{"formula": "orthorhombic Cu2HgGeSe2Te2", "sg": "No. 42", "case": "Se_Ge (q = 0) defect, 32 atoms per supercell, pure elements as reference", "xc": "r²SCAN+SOC", "remark": "doubtful: it includes the strain energy of another functional's geometry", "formation energy E_f [eV]": 1.61}
{"formula": "orthorhombic ScZrGa4 intermetallic", "sg": "No. 44", "case": "(010) surface, 9.8 Å thick film", "xc": "HSE06", "remark": "doubtful: it includes the strain energy of another functional's geometry", "surface energy σ [J m⁻²]": 1.63}